gaseous AgCl(PMe3), name: chloro(trimethylphosphine)silver by G0W0@ωB97X-D3(BJ)//ωB97X-D3(BJ) (remark: not checked against measurements) → binding energy of occupied level 1 counted down from the HOMO, degenerate levels counted once 9.1 eV, binding energy of occupied level 2 counted down from the HOMO, degenerate levels counted once 9.4 eV, binding energy of occupied level 3 counted down from the HOMO, degenerate levels counted once 10.1 eV, binding energy of occupied level 4 counted down from the HOMO, degenerate levels counted once 11.9 eV, binding energy of occupied level 5 counted down from the HOMO, degenerate levels counted once 12.0 eV, binding energy of occupied level 6 counted down from the HOMO, degenerate levels counted once 13.2 eV
amorphous ternary oxide containing indium and gallium in a mole ratio of 1 to 2, O atom (bonded to 2 In and 1 Ga; 3.39 Å from the defect) at interstitial H (charge -1; as a hydroxyl; nearest metals Ga at 2.4 Å, Ga at 2.5 Å, Ga at 2.6 Å, Ga at 2.6 Å and In at 2.8 Å) by r2SCAN (remark: such values missed their lab check; a learned potential made the glass; metals trap two of the electrons, and in HSE06 such forms are almost never as stable as charge +1; includes a lasting rearrangement of the glass) → NQCC C_Q for ¹⁷O 3.38 MHz, electric-field-gradient (EFG) asymmetry η 0.35